PET-OMat-S (machine-learned potential) predicts that sodium hydride (NaH) [Fm-3m, #225] (+1% (001) biaxial strain) has a strain-induced change in total energy of 0.466 meV per atom and an average in-plane stress (σxx + σyy)/2 (tensile > 0) of 0.511 GPa.